First-principles data

When an O vacancy with added F near the interface of amorphous Al2O3 on amorphous InGaZnO4 (1.4 Å into the amorphous Al2O3 from interface 2) is calculated with HSE06 (remark: one site in one model; not checked against measurements), the energy released on binding a free F atom, with the defect in charge state +1 both before and after is 7.41 eV. We ran HISS on a silicon dangling bond (three carbon neighbors) with added fluorine near the interface between SiO₂ and the polar faces of 4H-SiC (model 3) (0.7 Å deep in 4H-SiC, interface 1, Si-face (0001) 4H-SiC/SiO₂) (remark: one site in one model; the site was built around H, so may be tight; a lower structure may be missing; not checked against measurements) and found that its energy released on binding a free F atom, with the defect in charge state 0 both before and after is 6.60 eV, its binding energy relative to an isolated F atom (positive if bound) with the Fermi level at the 4H-SiC valence band maximum is 4.78 eV, its F binding energy relative to the gas-phase atom (positive when bound, E_F midway between the VBM and CBM of 4H-SiC) is 6.60 eV and its binding energy relative to an isolated F atom with the Fermi level at the conduction band minimum of 4H-SiC (positive = bound) is 6.24 eV. When a Si dangling bond (backed by three O) with added F near the interface of SiO2 on Si(001) (model 4) (3.3 Å into the amorphous SiO2 from interface 1) is calculated with HISS (remark: one site in one model; the site was built around H, so may be tight; a lower structure may be missing; not checked against measurements), the energy released on binding a free F atom, with the defect in charge state 0 both before and after is 7.07 eV and the BE relative to gas-phase atomic F (E_C − E_F = 0 in Si, positive = favorable binding) is 7.07 eV. When V_O with added F near the a-HfO₂/a-InGaZn₄O₇ interface (at a depth of 6.7 Å in amorphous InGaZn₄O₇ from interface 1) is calculated with HSE06 (remark: one site in one model; not checked against measurements), the energy released on binding a free F atom, with the defect in charge state +1 both before and after is 5.94 eV. We ran HISS on an O vacancy with added F near the interface of amorphous SiO2 on amorphous InGaZnO4 (model 2) (3.4 Å into the amorphous InGaZnO4 from interface 2) (remark: one site in one model; not checked against measurements) and found that its energy released on binding a free F atom, with the defect in charge state +1 both before and after is 6.00 eV and its binding energy of F relative to a free F atom (positive if bound), Fermi level at the CBM of amorphous InGaZnO₄ is 5.13 eV.